{"compound": "aqueous-phase peracetic acid oxidation of the Ge-Si bond in a GeH(SiH3)F-SiH3 cluster representing SiGe", "system": "3 further explicit waters, etchant at 1 mol/L, multistep oxidation", "method": "ωB97M-V/SMD//B3LYP-D4", "remark": "this method missed its lab check", "relative electronic energy of the pre-reactive complex (separated reactants set to zero) [kJ mol⁻¹]": -35.3, "TS1 electronic energy relative to infinitely separated reactants (Si-O bond forming, 3 H transfers) [kJ mol⁻¹]": 20.0, "electronic energy of the intermediate relative to the separated reactants (with the bond whole) [kJ/mol]": 12.7, "electronic energy of the second transition state relative to the separated reactants (Ge-O forms, Ge-Si breaks, O-O breaks and H transfer) [kJ/mol]": 30.7, "electronic energy ΔE of the product complex referenced to the free reactants [kJ mol⁻¹]": -496.6}
{"compound": "gas-phase reaction Rh(acac)(COD) + Si2H6 → Rh(SiH3)2(acac)(COD)", "system": "acac: acetylacetonate, cod: 1,5-cyclooctadiene", "method": "ωB97X-D3(BJ)", "entropy of activation at 298 K and 1 bar (singlet pathway, from separated reactants) [J/(mol K)]": -181.0, "vibrational zero-point component of Δ‡H on the singlet PES referenced to the separated reactants [kJ mol⁻¹]": 7.9}
{"compound": "gaseous GaMe2(NH2)", "system": "name: amidodimethylgallium", "method": "ωB97M-V//ωB97X-D3(BJ)", "energy change of the cation on relaxation from the neutral geometry [eV]": -0.69}
{"compound": "gas-phase reaction Si(CH3)2(N(CH3)2)2 + Si(OH)(OSiH3)3 → Si(OH)(CH3)2(N(CH3)2) + Si(OSiH3)3(N(CH3)2)", "system": "second reactant: a molecular model of a lone silanol; surface modeled: silica", "method": "transition-state theory with Eckart tunneling on ωB97M-V//ωB97X-D3(BJ)", "remark": "not checked against measurements", "log₁₀ of the rate coefficient in cm³ molecule⁻¹ s⁻¹ at 100 °C in the high-pressure limit": -30.0, "log₁₀ of the rate coefficient in cm³ molecule⁻¹ s⁻¹ at 200 °C in the high-pressure limit": -27.8, "log₁₀ of the rate coefficient in cm³ molecule⁻¹ s⁻¹ at 300 °C in the high-pressure limit": -26.2, "log₁₀ of the rate coefficient in cm³ molecule⁻¹ s⁻¹ at 400 °C in the high-pressure limit": -25.1}
{"compound": "gas-phase reaction Al(N(CH3)2)2I → AlH(N(CH3)2)I + CH3NCH2", "method": "PBE0-D3(BJ)", "remark": "the same calculation in ωB97M-V missed its lab check on main-group barriers; the saddle lies below the separated products", "enthalpy of activation at 298 K for a single step [kJ mol⁻¹]": 166.9, "ΔS‡ at 298 K and 1 bar for one step [J/(mol K)]": 8}
{"compound": "Mo2N", "space_group": "I41/amd", "system": "free-standing 0.4 nm thick (001) film, 6 atomic layers", "method": "RPBE on rescaled r2SCAN geometries", "remark": "not checked against measurements", "excess energy with respect to bulk at 0 K [eV/atom]": 0.476, "effective surface energy γ_eff at 0 K (excess energy per nominal area) [J/m^2]": 1.25}
{"compound": "HF-induced splitting of GeH2(SiH3)-SiH3 (SiGe model cluster) at its Ge–Si bond with H3O⁺ as co-reactant under aqueous conditions", "system": "3 further explicit waters, etchant at 1 mol/L, its parts already together, direct path with no adduct", "method": "PBE0-D3(BJ)/SMD//B3LYP-D4", "remark": "this method missed its lab check", "relative Gibbs energy of the pre-reactive complex (25 °C, separated reactants as zero) [kJ mol⁻¹]": 29.6, "ΔG‡(TS1) from separated reactants for Ge–F formation, Ge–Si cleavage and H transfer at 25 °C [kJ mol⁻¹]": 240.8, "ΔG of the intermediate vs. separated reactants (bond broken, new group bound to the center, 25 °C) [kJ mol⁻¹]": 241.1, "Gibbs free energy change from the isolated reactants to the second transition state (hydrogen transfer) at 25 °C [kJ mol⁻¹]": 242.6, "Gibbs free energy change from the separated reactants to the product complex at 25 °C [kJ mol⁻¹]": 33.6}
{"compound": "the gas-phase protolysis NbCl5 + N2H4 → Nb(NH2NH)Cl4 + HCl", "method": "ωB97M-V//ωB97X-D3(BJ)", "Eckart transmission coefficient for the highest-energy transition state at 100 °C": 1, "Eckart transmission coefficient for the highest-energy transition state at 200 °C": 1, "Eckart transmission coefficient for the highest-energy transition state at 300 °C": 1, "Eckart transmission coefficient for the highest-energy transition state at 400 °C": 1}
{"compound": "hydroxylated m-HfO2(-111) with terminal and bridging OH coverages of 2.3 and 2.3 nm⁻²", "system": "C atom (in C8H25N4Sn; bonded to 3 H and N; one of 8 alike) of reacted Sn(NMe2)4 (turned into C8H25N4Sn (with H from the slab, on Hf and O)), coverage 0.76 per nm²", "method": "r2SCAN+rVV10", "remark": "other products may be lower", "smallest bond length d(C–H) [Å]": 1.09, "maximum bond distance r_max(C–H) [Å]": 1.10, "C–N bond length [Å]": 1.47, "z coordinate relative to the highest non-hydrogen atom of the slab without adsorbate [Å]": 1.5}
{"compound": "bare wurtzite ZnO(10-10)", "system": "surface Zn atom (bonded to 3 O, and to N of the adsorbate; level with the adsorbate-free surface's top heavy atom; Zn-O 1.94 to 2.06 Å, Zn-adsorbate N 2.03 Å) beside the adsorbed product of the step Hf(NMe2)4 → Hf(NMe2)3* + NMe2*, coverage 0.75 per nm²", "method": "HSE06 ΔSCF on r2SCAN+rVV10 geometries", "remark": "its lab check passed, but had no case like this; its calibration, in a metal, may not carry over; the product may have lower forms", "Zn 2p3/2 core-electron binding energy (CEBE) from the adsorbate-free substrate's vacuum level on a scale anchored to one measured line [eV]": 1026.64}
{"compound": "quartz (silica)", "space_group": "P3_221", "system": "Re_{Si} defect, net spin 4 μB at charge -1 and 3 μB at charge -2, in a metastable form at charge -1", "method": "r²SCAN", "remark": "a lower electronic state was found; one vibration describes it poorly; from an extrapolated curve; such values missed their lab check", "dimensionless Huang–Rhys coupling constant S for the defect relaxing in charge state -2 from its charge -1 geometry": 59}
{"compound": "amorphous indium gallium zinc oxide with an atomic ratio of In:Ga:Zn = 2:1:1", "system": "O atom (neighbours Zn at 1.96 Å (which has 5 O), Zn at 1.96 Å (4 O), In at 2.18 Å (6 O), In at 2.33 Å (5 O); 2.32 Å from the defect) at interstitial H (charge 0; as H on metal; nearest metals Zn at 1.7 Å, In at 2.1 Å, Zn at 2.6 Å, In at 2.8 Å and In at 3.0 Å)", "method": "HSE06 on r2SCAN geometries", "remark": "a learned potential made the glass; the structure isn't a minimum in HSE06; this form is never the stable one in HSE06", "s-orbital spin population in the atom's PAW sphere [electrons]": 0.005, "p contribution to the atom's net spin in its projector augmented-wave (PAW) sphere [electrons]": 0.137}
{"compound": "vitreous SrTiO3", "system": "reaction Ti-O + H2O → Ti-OH + H-O of one molecule with one Ti-O bond, at one 1.8 Å bond picked for a low transition state, with the attacked Ti bonded to 5 O, and the leaving O to 1 Ti and 3 Sr at angles of 100°, 100° and 106° to the bond", "method": "r2SCAN+rVV10", "remark": "this method missed its lab check on reaction energies; a learned potential made the glass; other bonds change too; the search is unsure in glasses with a metal; the attacked bond doesn't fully break", "energy change on reaction, starting from the free gas and the gas-free glass (negative when favoured) [eV]": -0.81}
{"compound": "amorphous InGaZnO4 with a low mass density of 4.75 g cm⁻³", "system": "O atom (bonded to 1 In and 3 Ga; 3.65 Å from the defect) at an O vacancy holding one H (charge +1; as H on metal; the missing O was bonded to 1 In, 1 Ga and 2 Zn; nearest metals Zn at 1.7 Å, Zn at 1.9 Å, Ga at 2.2 Å, In at 2.5 Å and Zn at 3.1 Å)", "method": "LAK on r2SCAN geometries", "remark": "such values missed their lab check; a learned potential made the glass", "nuclear quadrupole coupling constant C_Q of ¹⁷O [MHz]": 3.41}
{"compound": "wurtzite-structure AlN containing 16.7 at.% calcium and 16.7 at.% titanium relative to total cations", "system": "(0001) film at +2% biaxial strain, one quasi-random Al32Ca8Ti8N48 cell, single domain", "method": "LDA", "remark": "not checked against measurements", "elastic tensor component C11 [GPa]": 269, "elastic tensor component C12 [GPa]": 125, "elastic tensor component C13 [GPa]": 116, "elastic tensor component C33 [GPa]": 188, "elastic tensor component C44 [GPa]": 93}
{"compound": "the reaction AlCl3I* → AlCl3* + I* on Al-terminated γ-TiAl(110)", "method": "optB88-vdW//rev-vdW-DF2", "remark": "this method puts whole depositions too far uphill", "surface reaction energy ΔE, each adsorbate in its own cell [eV]": -0.54}
{"compound": "c-indium(III) oxide", "system": "S_{O} defect, net spin 0 μB at charge +6 and 1 μB at charge +5", "method": "HISS", "remark": "it has rearranged away from the named sites; the same atoms are lower as another defect; one charge is never the lowest (negative U); an unsure charge correction; one vibration describes it poorly; from an extrapolated curve; such barriers missed their lab check, and real ones can be far lower", "classical thermal barrier for electron capture from the 1D configuration-coordinate model, starting charge state +6 [eV]": 0.44, "E_b (Marcus), electron capture, q = +6 [eV]": 0.27}
{"compound": "fluorine at the Σ7 (321)[-111] symmetric tilt grain boundary in fcc rhodium", "system": "substituting for Rh 0.6 Å from the boundary plane, one solute atom per 0.81 nm²", "method": "r²SCAN", "remark": "this method missed its lab check", "ΔE_seg (bulk Rh substitutional reference, negative = exothermic segregation) [eV]": -1.25}
{"compound": "a 2-atom Pd cluster on monolayer h-BN", "system": "unreacted with the surface", "method": "rev-vdW-DF2", "remark": "the same calculation in r2SCAN+rVV10 missed its lab check; the program warned about an electronic state", "energy of the heaped or upright form less the flat-lying form [eV]": 0.68}
{"compound": "niobium nitride", "space_group": "Fm-3m", "system": "in shear on (001) along [110], other stresses relaxed", "method": "RPBE", "remark": "in r2SCAN the structure is unstable, or nearly so, even before it's strained", "true stress in shear at 38.5% strain [GPa]": 25.5, "true stress in shear at 42% strain [GPa]": 26.6, "true stress in shear at 43.8% strain [GPa]": 26.6, "true stress in shear at 44.6% strain [GPa]": 26.3, "true stress in shear at 45.5% strain [GPa]": 25.3}
{"compound": "4H-silicon carbide", "space_group": "P6_3mc", "system": "(Ge_{Si}–V_{C}) defect complex, 4H polytype, charge -1, spin 1/2, on the hexagonal site of C and the hexagonal site of Si, about C1 symmetry, nucleus: Si with 3 C at 1.89 to 2.00 Å and 1 Si at 2.56 Å, 3.07 Å from the atom with the most spin", "method": "HSE06", "Voronoi spin population of the atom [electrons]": 0.072, "s-orbital spin population in the atom's PAW sphere [electrons]": 0.005, "l = 1 component of the spin population in the atom's PAW sphere [electrons]": 0.010, "integrated d spin density inside the atomic PAW sphere [electrons]": 0.009}
{"compound": "clean ruthenium (0001) surface", "system": "(cyclopentadienyl)trimethoxohafnium adsorbed on a full inhibitor layer of bis(dimethylamino)dimethylsilane (bound by SiMe2(NMe2)2 → SiC6H17N2* + ½ H2; 1.9 per nm²), 1.57 nm² cell, gas at 10 Pa", "method": "transition-state theory on optB88-vdW//r2SCAN+rVV10", "remark": "not checked against measurements; with estimated vibrations", "common logarithm of the fraction of sites occupied by the intact molecule at equilibrium at 250 °C, disregarding reactions": -6.6}
{"compound": "free-standing monolayer h-BN with a Stone-Wales defect and one adsorbed W atom", "system": "at the transition state for passing through", "method": "r2SCAN+rVV10", "remark": "the atom heals the defect", "deformation energy, E_def, of the 2D sheet [eV]": 0.52}
{"compound": "anatase TiO2", "space_group": "I41/amd", "system": "interstitial Zn", "method": "HSE06", "shortest Zn–O bond length, q = +2 [Å]": 1.95}
{"compound": "SiH2CH3* dissociation to CH3* + SiH2* on Mo5Si3(110)-Si", "method": "r2SCAN+rVV10//rev-vdW-DF2", "remark": "not checked against measurements", "surface reaction energy ΔE, each adsorbate in its own cell [eV]": 0.52}
{"compound": "α-aluminum oxide", "space_group": "R-3c", "system": "(C_{Al}–H_{i}) defect complex, charge 0, C3 symmetry, local vibrational mode: the 2nd highest of 4, a bend or wag of H across its bond to C, 2-fold degenerate", "method": "PBEsol at r2SCAN's lattice", "ω_harm [cm⁻¹]": 1343}
{"compound": "near-interface oxygen vacancy in a-HfO2/a-InGaZnO4", "system": "0.0 Å into the amorphous HfO2 from interface 1, at a site bonded to 2 Hf + 1 In + 1 Zn, Fermi level at the VBM of amorphous InGaZnO4, against O2 molecules", "method": "HSE06", "remark": "one site in one model; includes a wider rearrangement of the stack; not converged with the cell's size; a lower structure may be missing; not checked against measurements", "ΔH_f (q = +2) [eV]": -3.56}
{"compound": "bare (100)-oriented silicon surface with asymmetric dimers in a primitive (2×2) pattern", "system": "Ta atom (bonded to 5 F, and to Si of the surface) of intact adsorbed TaF5, coverage 0.85 per nm²", "method": "r2SCAN on r2SCAN+rVV10 geometries", "remark": "partly dissociated, with a bond stretched by over 18%; less sure, as electrons probably drifted into a level that the hole pulls down", "Q_Bader of Ta (final state, incl. core-hole charge) [e]": 2.50, "Bader electrons gained by the adsorbate upon core-hole creation (overestimates the charge transfer)": 0.82}
{"compound": "a-Ta2O5 (4.7 OH/nm²)", "system": "HfCl4 adsorbed on a full inhibitor layer of aniline (bound by aniline + OH* → C6H6N* + H2O; 3.9 per nm²), 1.27 nm² cell, gas at 10 Pa", "method": "transition-state theory on ωB97M-V//r2SCAN+rVV10", "remark": "not checked against measurements; one patch of a glass that a learned potential made; the slab has a lower form; with estimated vibrations", "common logarithm of the fraction of sites occupied by the intact molecule at equilibrium at 250 °C, disregarding reactions": -6.8}
{"compound": "amorphous In-Zn oxide (In:Zn = 2:1)", "system": "O atom (bonded to 2 In and 2 Zn; 2.85 Å from the defect) at interstitial H (charge -1; as a hydroxyl; nearest metals Zn at 2.6 Å, In at 2.7 Å, In at 2.8 Å, Zn at 2.9 Å and In at 3.1 Å)", "method": "LAK on r2SCAN geometries", "remark": "such values missed their lab check; a learned potential made the glass; it may ionize in a larger cell; metals trap two of the electrons, and in HSE06 such forms are almost never as stable as charge +1", "nuclear quadrupole coupling constant C_Q of ¹⁷O [MHz]": 1.14}
{"compound": "gaseous Sb(SiMe3)", "system": "name: (trimethylsilyl)antimony", "method": "ωB97X-D3(BJ)", "zero-point energy [eV]": 3.050}
{"compound": "amorphous indium gallium zinc oxide with an atomic ratio of In:Ga:Zn = 4:1:1", "system": "Ga atom (bonded to 4 O; to 5 O without the defect; 2.37 Å from the defect) at an O vacancy holding two H (charge +2; as one H on metal and a hydroxyl; the missing O was bonded to 2 In, 1 Ga and 1 Zn; nearest metals In at 1.6 Å, Ga at 2.4 Å, In at 2.5 Å, Zn at 2.8 Å and In at 3.7 Å)", "method": "LAK on r2SCAN geometries", "remark": "such values missed their lab check; a learned potential made the glass", "⁷¹Ga QCC (C_Q) [MHz]": -11.0}